| formula | symmetry | case | method | remark | result |
|---|---|---|---|---|---|
| α-Al2O3 | R-3c | C on O's site next to C on O's site, charge -2, atom: C with 4 Al at 1.86 to 2.20 Å and 1 C at 1.90 Å, part of the defect | HSE06 ΔSCF on r2SCAN geometries | such values missed their lab check | C 1s core-level binding energy shift relative to substitutional C on the Al site in charge state +1 -12.52 eV |
| hydroxylated monoclinic HfO2(-111), with 2.3 terminal OH and 2.3 bridging OH per nm² | - | C atom (bonded to 3 H and S) of intact adsorbed MeSH, coverage 0.76 per nm² | HSE06 ΔSCF on r2SCAN+rVV10 geometries | not checked against measurements | core-level C 1s binding-energy shift (relative to C bonded to 3 H and S in gaseous MeSH) -1.09 eV |
| adsorbate-free Mo(110) | - | C atom (in C2H6Ga; bonded to 3 H and Ga) of the adsorbed product of the step GaMe3 → GaMe2* + Me*, at a coverage of 0.89/nm² | RPBE ΔSCF on r2SCAN+rVV10 geometries | not checked against measurements; the product may have lower forms | ΔEB(C 1s) relative to gas-phase TMGa (C bound to 3 H and Ga), with Φ of the adsorbate-free surface added to the adsorbate's EB -1.58 eV |
| NiAl(110) (clean surface) | - | C atom (bonded to 3 H and Si; one of 3 alike) of intact adsorbed SiMe3(OMe), at a coverage of 1.08/nm² | RPBE ΔSCF on r2SCAN+rVV10 geometries | not checked against measurements; the hole is probably overscreened in this small cell | core-level C 1s binding-energy shift (relative to C bonded to 3 H and Si in gaseous SiMe3(OMe), after adding the adsorbate-free surface's work function) -0.39 eV |
| hydroxylated monoclinic ZrO2(-111), with 4.5 bridging OH per nm² | - | C atom (in C9H24N3Zr; bonded to 3 H and C; one of 3 alike) of the adsorbed product of the step O-H* + Zr(NEtMe)4 → O-Zr(NEtMe)3* + HNEtMe, coverage 0.75 per nm² | PBEsol ΔSCF on r2SCAN+rVV10 geometries | not checked against measurements; the product may have lower forms | core-level C 1s binding-energy shift (relative to C bonded to 3 H and C in gaseous Zr(NEtMe)4) -0.87 eV |
| bare Ru(0001) | - | C atom (in C4H10AlO; bonded to 3 H and Al) of reacted AlMe2(OiPr) (split into C4H10AlO (on Ru) and CH3 (on Ru)), coverage 0.99 per nm² | r2SCAN ΔSCF on r2SCAN+rVV10 geometries | not checked against measurements; other products may be lower | C 1s BE shift referenced to C with 3 H and one Al as bonded neighbours in Me2Al(OiPr) vapour, after addition of the adsorbate-free substrate's work function -1.25 eV; initial-state part of the C 1s shift (relative to C bonded to 3 H and Al in gaseous AlMe2(OiPr), after adding the adsorbate-free surface's work function) 0.73 eV; final-state (screening) part of the C 1s shift (relative to C bonded to 3 H and Al in gaseous AlMe2(OiPr), after adding the adsorbate-free surface's work function) -1.98 eV |
| bare CoSi2(111), ending in a Si-Co-Si trilayer | - | C atom (in C2H5Al; bonded to 2 H, C and Al) of reacted AlEt3 (split into C2H5Al (on Co and Si) and 2 × C2H5 (on Si)), coverage 0.91 per nm² | r2SCAN ΔSCF on r2SCAN+rVV10 geometries | not checked against measurements; other products may be lower | core-level C 1s binding-energy shift (relative to C bonded to 2 H, C and Al in gaseous AlEt3, after adding the adsorbate-free surface's work function) -0.94 eV; initial-state part of the C 1s shift (relative to C bonded to 2 H, C and Al in gaseous AlEt3, after adding the adsorbate-free surface's work function) 1.04 eV; final-state (screening) part of the C 1s shift (relative to C bonded to 2 H, C and Al in gaseous AlEt3, after adding the adsorbate-free surface's work function) -1.98 eV |
| α-cristobalite SiO2(101) with 4.9 single silanols per nm² | - | C atom (in C2F3O2; bonded to 2 O and C) of the adsorbed product of the step OH* + CF3COOH → O2CCF3* + H2O, coverage 0.61 per nm² | r2SCAN ΔSCF on r2SCAN+rVV10 geometries | not checked against measurements; the product may have lower forms; less sure, as electrons probably drifted into a level that the hole pulls down | C 1s BE shift (reference: C attached to C and 2 O in CF3COOH vapor) -0.80 eV; core-hole screening contribution to the C 1s binding energy shift with respect to C bound to 2 O and another C in gaseous CF3COOH -1.14 eV |
| NiSi(010) (clean surface, Pnma indexing, b = shortest axis) | - | C atom (bonded to 3 H and N; one of 4 alike) of intact adsorbed SiH2(NMe2)2, at a coverage of 0.89/nm² | PBEsol ΔSCF on r2SCAN+rVV10 geometries | not checked against measurements; the thin slab distorts; the surface is metastable, as it has a lower form; the hole is probably overscreened in this small cell; a charge-transfer final state, so the main line may lie higher | core-level C 1s binding-energy shift (relative to C bonded to 3 H and N in gaseous SiH2(NMe2)2, after adding the adsorbate-free surface's work function) -0.03 eV |
| SiO2 on the basal planes of 4H-SiC | - | C atom (bonded to 1 C at 1.66 Å and 3 Si at 1.92 to 1.93 Å; bonded to the added C; 5.8 Å into the 4H-SiC from the interface at the C face (000-1) of 4H-SiC) at C on Si's site (charge 0; 6.4 Å into the 4H-SiC from the interface at the C face (000-1) of 4H-SiC) in a stack | r2SCAN ΔSCF on HSE06 geometries | atoms' shifts narrowly missed their lab check; one small model of the interface | C 1s binding energy shift with respect to the same atom without the defect 0.66 eV |
| amorphous InGaZnO4 surface with OH at an areal density of 6.9 nm⁻² | - | C atom (bonded to 3 H and N; one of 8 alike) of intact adsorbed Ti(NMe2)4, at a coverage of 0.86/nm² | PBEsol ΔSCF on r2SCAN+rVV10 geometries | not checked against measurements; one small patch, and a learned potential made the glass; the surface is metastable, as it has a lower form | C 1s core-level shift with respect to C bound to 3 H and N in gaseous Ti(NMe2)4 -0.36 eV |
| bare Si(100) p(2×2) surface with tilted dimers | - | C atom (bonded to 3 H and Al; one of 2 alike) of intact adsorbed AlMe2Cl, at a coverage of 0.85/nm² | r2SCAN ΔSCF on r2SCAN+rVV10 geometries | not checked against measurements; partly dissociated, with a bond stretched by over 18%; at best metastable, as a reacted form is lower | C 1s CLS (reference: C bonded to 3 H and Al in AlMe2Cl gas) -1.65 eV; initial-state part of the C 1s shift (relative to C bonded to 3 H and Al in gaseous AlMe2Cl) -0.08 eV; final-state (screening) part of the C 1s shift (relative to C bonded to 3 H and Al in gaseous AlMe2Cl) -1.57 eV |